Computed values

With LAK, we obtain for neutral vanadium on the Ru site in RuV2Ti in F-43m (32-atom cell) a DOS within ~0.4 eV of EF of 1.167 states/eV per atom.
Calculations on PbSnPd6Mg4 in C2/m with r²SCAN+rVV10+SOC yield a DOS within ~0.4 eV of EF of 0.350 states/eV per atom.
With HSE06, we obtain for a neutral W vacancy (next to 2 Mo and 6 W) in ordered W0.875Mo0.125 in Im-3m (32-atom cell) a DOS within ~0.4 eV of EF of 0.369 states/eV per atom.
With r²SCAN+SOC, we obtain for Bi2Sc3Se in C2/m a DOS within ~0.4 eV of EF of 0.458 states/eV per atom.
With PBEsol, we obtain for AgPdO3 in Cmmm (remark: doubtful: the average over energy may be far from the value at the Fermi level itself, and can even change the other way) a DOS within ~0.4 eV of EF of 0.402 states/eV per atom.
Calculations on Mg substituting for Ag in Pd5AgSi in P4/mmm (1 in 4) with r²SCAN+SOC yield a DOS within ~0.4 eV of EF of 0.468 states/eV per atom.
With PBEsol, we obtain for a substitutional Pb impurity at the Si site in MnP-type platinum monosilicide (12.5% Pb) a DOS within ~0.4 eV of EF of 0.261 states/eV per atom.
Calculations on a neutral Ca interstitial in Ca5NbN4F2 in Amm2 (36-atom cell) with HSE06 yield a DOS within ~0.4 eV of EF of 0.078 states/eV per atom.
Calculations on a neutral Co vacancy (next to 4 Co, 2 Nb, 4 Ru and 2 Ta) in Co5Ru4NbTa2 in Pm (24-atom cell) with HSE06 yield a DOS within ~0.4 eV of EF of 0.631 states/eV per atom.
With r2SCAN, we obtain for Cl substituting for B (9-fold site) in Ti3B4 in C2/m (1 in 20) a DOS within ~0.4 eV of EF of 0.309 states/eV per atom.
Calculations on the neutral Sr self-interstitial in Al2Cu4HfSr in P-6m2 (32-atom cell) with r2SCAN yield a DOS within ~0.4 eV of EF of 0.400 states/eV per atom.
With r2SCAN, we obtain for a neutral O vacancy (6-fold site) in EuTa2O6 in P4/mmm (36-atom cell) a DOS within ~0.4 eV of EF of 0.648 states/eV per atom, a spin polarization around the Fermi energy of 76.00 %, a total spin magnetic moment of the cell of 26.7 μ_B and a largest local spin magnetic moment μ_spin of 6.724 μ_B.
With HSE12s, we obtain for a neutral H interstitial in Mg3HfNi4 in P4/mmm (32-atom cell) a DOS within ~0.4 eV of EF of 0.430 states/eV per atom.
With r2SCAN, we obtain for a substitutional Al impurity at the Mg site in Au6NiMg in P4/mmm (1 in 4) a DOS within ~0.4 eV of EF of 0.443 states/eV per atom.
Calculations on 1T-vanadium(IV) selenide in P-3m1 with PBEsol yield a DOS within ~0.4 eV of EF of 0.672 states/eV per atom, a spin polarization around the Fermi energy of 31.76 % and a largest local spin magnetic moment μ_spin of 1.083 μ_B.
With mBEEF, we obtain for VNb2Hf2C5 in R-3m a DOS within ~0.4 eV of EF of 0.311 states/eV per atom.